DFT results

## Rb$_{3}$Sc$_{2}$Cl$_{9}$ in No. 167
r²SCAN+rVV10 results
G: 8.5 GPa
E: 22.3 GPa
Poisson's ratio (μ): 0.31
density: 2.90 g cm⁻³
hydrostatic bulk modulus: 19.9 GPa
universal elastic anisotropy (A$_{U}$): 2.0

## Ti$_{2}$CoNiIr$_{2}$Al$_{2}$ in No. 115
r²SCAN results
average Bader volume of Ti: 8.8 Å3
average Bader volume of Co: 14.1 Å3
average Bader volume of Ni: 14.2 Å3
average Bader volume of Ir: 25.4 Å3
average Bader volume of Al: 5.6 Å3

## C14 Laves phase KAu$_{2}$
r²SCAN results
V$_{zz}$(K): -0.75 ×10²¹ V/m²
EFG asymmetry parameter η at the K site: 0.00
unsigned quadrupole coupling constant (QCC) of K: 1.09 MHz
highest K NQR frequency: 0.544 MHz

## Zn6VO4(PO4)3 in P1
r²SCAN results
energy separation between the two highest valence bands: 0.01 eV

## ZrPdCu in No. 107
r²SCAN results
elastic tensor component C$_{11}$: 186 GPa
elastic tensor component C$_{12}$: 143 GPa
elastic tensor component C$_{13}$: 111 GPa
elastic tensor component C$_{33}$: 281 GPa
elastic tensor component C$_{44}$: 55.0 GPa
elastic tensor component C$_{66}$: 98.4 GPa

## Yb$_{2}$CuGe$_{6}$ in No. 12
r²SCAN results
remark: metallic, and in good metals electrons carry most of the heat
Pugh ratio (K/G): 1.40
compressional wave velocity: 4.29 km s⁻¹
transverse acoustic velocity: 2.60 km s⁻¹
average sound speed v$_{avg}$: 2.87 km s⁻¹
Debye temp.: 318 K
minimum phonon thermal conductivity: 0.73 W m⁻¹ K⁻¹

## PdCuSn$_{4}$ in No. 140
r²SCAN results
D(E$_{F}$): 0.36 per eV per atom

## V$_{4}$AlC$_{2}$ in No. 63
r²SCAN results
absorptive part ε$_{2}$ of the interband dielectric function averaged from 800 to 2500 nm: 35

## TiIr in No. 38
r²SCAN results
formation energy from the elements: -0.92 eV per atom

## Ba$_{9}$Ca$_{3}$Mo$_{4}$N$_{16}$ in No. 4
r²SCAN shifted to the HSE06 gap results
real part of the refractive index at 589 nm with the electric field 4° off the a axis: 2.47
refractive index n$_{b}$ at 589 nm: 2.48
n(589 nm) nearly ⊥ ab: 2.48

## CaNi$_{2}$O$_{4}$ in No. 15
r²SCAN+U results
hole eff. mass (17° from [101]): 1.9 m_0
hole mass along the b-axis: 3.0 m_0
hole eff. mass (2° from [10$\bar{1}$]): 3.9 m_0

## Na$_{2}$TlBiSe$_{4}$ in No. 10
r²SCAN+rVV10 results
E above hull: 19 meV/atom
E$_{coh}$ per atom: 3.00 eV per atom
density: 6.27 g cm⁻³
formation energy with SOC: -0.707 eV per atom

## ScZr2Ni4Ge2Si2 in Immm
r²SCAN results
per-atom electron population of the occupied Ge(4s) states: 1.4
germanium 4s band centre (filled states only, Fermi level at zero): -9.21 eV
per-atom electron population of the occupied Ge(4p) states: 3.1
germanium 4p band centre (filled states only, Fermi level at zero): -3.26 eV
per-atom electron population of the occupied Si(3p) states: 3.2
silicon 3p band centre (filled states only, Fermi level at zero): -3.89 eV

## Sr$_{3}$Au$_{4}$Ge$_{4}$ in No. 71
r²SCAN results
width of the hyperbolic region: 0.00 eV
absorptive part ε$_{2}$ of the interband dielectric function averaged from 800 to 2500 nm: 39

## Ca$_{3}$Au$_{4}$Zn$_{7}$ in No. 12
r²SCAN results
minimum Au–Zn interatomic distance: 2.60 Å
d$_{NN}$(Zn–Zn): 2.60 Å
minimum Ca–Au interatomic distance: 3.03 Å

## RbMgSbS3 in P21/m
r²SCAN+rVV10 results
n-type DOS effective mass: 1.4 m_0
CB effective density of states at 300 K: 4.2e+19 per cm³
CB1–CB2 separation: 0.62 eV
valence-band hole effective mass: 2.1 m_0
m$_{h}$* (DOS): 6.7 m_0
N$_{v}$ at 300 K: 4.4e+20 per cm³